monoclinic Pd₂Cr (space group P2₁/m) | PBEsol+DMFT | theoretical band gap Eg: 0.0 eV
cubic PbSr₃O₄ (space group Pm3̄m), keeping the Sr₃CaO₄ lattice | GGA-PBEsol | ⟨dNN⟩: 2.529 Å | mean bond length between the Pb site and its 6 nearest neighbours: 2.529 Å